First-principles data

Within LAK on r²SCAN geometries, an O atom (bonded to 2 Ga and 1 Zn at 1.85 to 1.99 Å) in non-crystalline Ga-Zn oxide of metal composition Ga:Zn = 2:1 (defect-free, melt-quenched sample 8) (remark: such values missed their lab check; a learned potential made the glass; the sign means little, as η is near 1) is found to have a quadrupole coupling C_Q of ¹⁷O of -5.45 MHz.